Calculated properties

Tl₂FrCl₃ (I4/mmm), neutral chlorine vacancy (V_Cl) (next to 1 Fr and 5 Tl), calculated in a cell of 30 atoms by DFT-PBEsol -> total spin moment per cell 1 μB, largest local magnetic moment (spin contribution) 0.167 μB